crystal & space group & case & experiment & method & remark & result \\
\hline
Tl3AsS3 & #160 & ε_biax = -1% in the (11-20) plane & - & GW (G0W0@PBE) & - & calculated minimum direct energy gap 1.209 eV \\
rock salt YAs & - & - & - & r2SCAN meta-GGA & - & Voigt-Reuss-Hill Poisson ratio ν_VRH 0.214; v_L (polycrystal) 5.355 km s⁻¹; aggregate shear-wave velocity V_S 3.228 km s⁻¹; θ_D from elastic constants 364.9 K \\
AlFe2BiO6 & #146 & under +1.2% shear between [1-100] and [0001] & - & DFT (PBE) & - & net magnetic moment μ 0.0 Bohr magnetons per atom \\
ZnCd3Se4 & #156 & - & - & DFT (PBE) & - & electron effective mass 0.06 m_e \\
olivine-type Al2BeO4 & - & - & band gap = 9.0 eV (approximate value) & DFT (PBE) & - & calculated minimum direct energy gap 6.112 eV \\
Al4GaAs5 & #82 & - & - & DFT (PBE) & - & volume per atom 24 Å3/atom \\
Al3Pt2 & R-3m & - & Al3Pt2 (phase not stated): density = 9.862 g/cm³ (phase stable below 1794 K, X-ray) & DFT (PBE) & - & density 9.882 g/cm3; nearest-neighbor distance averaged over all atoms 2.582 Å; lattice parameter along the a axis 2.937 Å; c 31.79 Å; mean Pt-site bond distance (CN = 12) 2.838 Å \\
TaSSe & P21/m & - & - & PBE+D3(BJ) & - & volume per atom 20 Å3/atom \\
Ga2PAs & #31 & - & - & DFT (PBEsol) & - & ΔE_f -0.3 eV atom⁻¹ \\
TiHfSrBaO6 & #131 & - & - & DFT (PBEsol) & - & second-order elastic constant C33 340.2 GPa; second-order elastic constant C44 100.5 GPa \\
Pd3Pt4CoSi8 & #6 & - & - & r2SCAN meta-GGA & - & ΔE_f -0.6 eV atom⁻¹ \\
CrOBr & - & isolated sheet, in-plane strain: -1.5%, biaxial & - & optB86b-vdW & - & calculated VBM–CBM gap 0.5 eV \\
TaWMoS6 & P3m1 & - & - & r2SCAN+D3(BJ) & - & ΔE_f -1.1 eV atom⁻¹ \\
BiCuCl4 & #12 & - & - & r2SCAN+D3(BJ) & - & calculated minimum direct energy gap 0.870 eV \\
Al2FeLaO6 & #225 & - & - & DFT (PBEsol) & not the ground state & ΔE_f -2.5 eV atom⁻¹ \\
Y6InAlN8 & C2/m & -0.75% uniaxial strain along [100] & - & DFT (PBE) & - & calculated minimum direct energy gap 0.913 eV \\
Al4Co & #166 & - & - & SevenNet-0 (machine-learned potential) & - & modulus of rigidity (Hill average) 22.15 GPa; Hill Young's modulus E_H 61.87 GPa; second-order elastic constant C11 173.0 GPa; second-order elastic constant C12 112.2 GPa; second-order elastic constant C13 77.03 GPa; second-order elastic constant C33 95.48 GPa \\
NbPb2ScO6 & #25 & under biaxial strain of -4.5% in the (010) plane, other dimensions fixed & - & SevenNet-l3i5 (machine-learned potential) & - & total energy per atom referenced to zero strain 50.21 meV per atom; mean in-plane stress (negative in compression) -14.13 GPa \\
TiWO4 & #65 & - & - & r2SCAN+D3(BJ)-ATM & - & N(E) within ~0.2 eV of E_F 0.578 states/eV per atom \\
GaSc3O6 & #155 & R32-ordered, unlike-pair fraction 50% & - & DFT-LDA & - & ΔE relative to the R3 configuration 7.697 meV per atom \\
CuAg3Cl4 & #166 & - & - & GFN1-xTB (tight binding) & without LO-TO splitting & highest phonon wavenumber at q = 0 (without LO–TO splitting) 240 cm-1 \\
Ge3Si & #187 & uniaxial strain ε = +2% along [0001] & - & DFT (PBEsol) & - & lattice parameter along the a axis 3.955 Å; c 13.27 Å; density 4.543 g/cm3; nearest-neighbor distance averaged over all atoms 2.429 Å; shortest Si nearest-neighbour distance 2.399 Å; distance from Si to its farthest first-shell neighbor 2.427 Å \\
Ni6PtFe & #225 & ε_biax = -2% in the (111) plane & - & EAM (force field) & - & total energy per atom referenced to zero strain 11.79 meV per atom; mean in-plane stress (negative in compression) -8.949 GPa \\
LiBiO3 & C2/c & - & - & DFT (PBE) & - & electron effective mass 0.38 m_e \\